{"formula": "H/Si(110) (H-capped everywhere but the reacting site)", "case": "band of the scissor of SiH2 bonded to Cl and Si (one mode per cell) at the reacting site after the step SiH2Cl2(g) → SiH2Cl* + Cl* (at two bonded surface atoms (bare Si and bare Si)), 1.3 nm² per periodic cell", "xc": "GGA-PBEsol", "remark": "the product may have lower forms", "harmonic wavenumber [cm-1]": 861}
{"formula": "low quartz (silica)", "case": "defect pair of substitutional B on the Si site and Cu in an interstitial position (B_Si–Cu_i), charge +1, C1 symmetry, local vibrational mode: the 3rd highest of 3, in a phonon gap", "xc": "HSE06 at r2SCAN's lattice", "remark": "its lab check passed, but had no case like this", "harmonic wavenumber [cm-1]": 955}